Computed values

| Compound | Symmetry | Theory | Result | experiment |
|---|---|---|---|---|
| tetragonal CuAl2AsS2 | I-4m2 | PBEsol | elastic stiffness c13 65.51 GPa; elastic stiffness c33 111.1 GPa; elastic stiffness c44 45.49 GPa; VRH Poisson's ratio 0.311; polycrystalline P-wave velocity 5.995 km/s; shear sound speed (polycrystalline) 3.142 km/s | - |
| trigonal CaAg2Se2 | P-3m1 | vdW-DF2 | elastic stiffness c13 31.50 GPa; elastic stiffness c33 68.49 GPa; elastic stiffness c44 18.55 GPa; VRH Poisson's ratio 0.321; polycrystalline P-wave velocity 3.576 km/s; shear sound speed (polycrystalline) 1.835 km/s | - |
| TiCr2CN2 | P3m1 | PBEsol | elastic stiffness c13 164.4 GPa; elastic stiffness c33 803.0 GPa; elastic stiffness c44 216.4 GPa; maximum spin magnetic moment on a single atom 0.113 μB; VRH Poisson's ratio 0.240; polycrystalline P-wave velocity 9.881 km/s | - |
| tetragonal LiAg3I4 | I-42m | GFN1-xTB (tight binding) | elastic stiffness c13 33.99 GPa; elastic stiffness c33 45.14 GPa; elastic stiffness c44 13.18 GPa; VRH Poisson's ratio 0.386; polycrystalline P-wave velocity 3.162 km/s; shear sound speed (polycrystalline) 1.364 km/s | - |
| YAgOS | R-3m | PBEsol | elastic stiffness c13 83.42 GPa; elastic stiffness c33 147.9 GPa; elastic stiffness c44 63.88 GPa; VRH Poisson's ratio 0.318; polycrystalline P-wave velocity 5.294 km/s; shear sound speed (polycrystalline) 2.737 km/s | - |
| hexagonal close-packed palladium | - | PBEsol | elastic stiffness c13 146.5 GPa; elastic stiffness c33 301.0 GPa; elastic stiffness c44 32.26 GPa; VRH Poisson's ratio 0.398; polycrystalline P-wave velocity 4.648 km/s; shear sound speed (polycrystalline) 1.913 km/s | Pd (Fm-3m): longitudinal speed of sound = 4.599 km/s (298 K, quasi-isotropic); Pd (fcc, Fm-3m): Poisson's ratio = 0.39 (298 K, annealed), transverse speed of sound = 1900 m/s |
| tetragonal HfIrRhSn | I-4m2 | PBEsol | elastic stiffness c13 174.2 GPa; elastic stiffness c33 331.2 GPa; elastic stiffness c44 78.20 GPa; VRH Poisson's ratio 0.337; polycrystalline P-wave velocity 4.618 km/s; shear sound speed (polycrystalline) 2.288 km/s | - |
| tetragonal Hf2AgCu | P4mm | PBEsol | elastic stiffness c13 114.3 GPa; elastic stiffness c33 181.9 GPa; elastic stiffness c44 79.46 GPa; Drude ħω_p (rms average over x, y and z) 4.643 eV; Drude ħω_p (ab-plane component) 4.875 eV; ħω_p,c 4.141 eV | - |
| trigonal Ti2SnO6 | P-31m | PBEsol | elastic stiffness c13 144.0 GPa; elastic stiffness c33 274.4 GPa; elastic stiffness c44 123.8 GPa; VRH Poisson's ratio 0.275; polycrystalline P-wave velocity 8.195 km/s; shear sound speed (polycrystalline) 4.567 km/s | - |
| B3PAsSb | P3m1 | PBEsol | elastic stiffness c13 42.95 GPa; elastic stiffness c33 327.4 GPa; elastic stiffness c44 103.0 GPa; VRH Poisson's ratio 0.165; Vickers hardness (empirical model) 17.26 GPa; polycrystalline P-wave velocity 7.535 km/s | - |
| tetragonal ZrAgGa2 | P4/mmm | PBEsol | elastic stiffness c13 88.14 GPa; elastic stiffness c33 178.8 GPa; elastic stiffness c44 68.49 GPa; VRH Poisson's ratio 0.290; polycrystalline P-wave velocity 4.865 km/s; shear sound speed (polycrystalline) 2.648 km/s | - |
| tetragonal NiCu2Al | P4/mmm | LDA | elastic stiffness c13 156.1 GPa; elastic stiffness c33 247.7 GPa; elastic stiffness c44 106.1 GPa; VRH Poisson's ratio 0.334 | - |